First-principles data

* dissociation of adsorbed Si3H8 into adsorbed SiH3SiHSiH3 and H on CH2CHCH2-precovered Ni/Si-terminated NiSi(111) (1.7 CH2CHCH2/nm²), 1.16 nm² cell: rev-vdW-DF2 (remark: getting through the layer probably has a higher barrier) Si-H distance in the transition state (breaking bond) 1.94 Å, magnitude of the transition state's imaginary frequency (rigid slab) 127 cm-1, net Bader charge on the adsorbate in the transition state -0.43 e, zero-point correction to the forward barrier -0.08 eV